Calculations on zinc-site iridium in wurtzite zinc oxide [P6_3mc] (charge +1, spin 1, about Cs symmetry, nucleus: Ir with 5 O at 2.01 to 2.14 Å, part of the defect and with the most spin) with DFT-HSE06 (remark: transition-metal guests' couplings missed their lab check; much of the isotropic part may be the PAW potential's error; the PAW potential made test molecules' isotropic parts too large; the orbital term is left out, and may be large; the isotropic part lacks core polarization; in a test radical the isotropic part was over 25% off the all-electron value) yield an isotropic ¹⁹³Ir hyperfine coupling a of -45.7 MHz. With DD-PBE0 on HSE06 geometries, we obtain for gallium-site iridium in β-gallium oxide (charge +2, spin 1, on the Ga site with 6 O at a mean 2.00 Å, about Cs symmetry, nucleus: Ir with 6 O at 1.91 to 2.01 Å, part of the defect and with the most spin) (remark: transition-metal guests' couplings missed their lab check; much of the isotropic part may be the PAW potential's error; the PAW potential made test molecules' isotropic parts too large; the orbital term is left out, and may be large; the isotropic part lacks core polarization) an isotropic ¹⁹³Ir hyperfine coupling a of -84.7 MHz. Calculations on Ir on Zr's site in monoclinic ZrO2 [P21/c] (charge +2, spin 3/2, about C1 symmetry, nucleus: Ir with 6 O at 1.87 to 2.01 Å, part of the defect and with the most spin) with DFT-HSE06 (remark: transition-metal guests' couplings missed their lab check; much of the isotropic part may be the PAW potential's error; the PAW potential made test molecules' isotropic parts too large; the orbital term is left out, and may be large; the isotropic part lacks core polarization; in a test radical the isotropic part was over 25% off the all-electron value) yield an isotropic ¹⁹³Ir hyperfine coupling a of -71.9 MHz.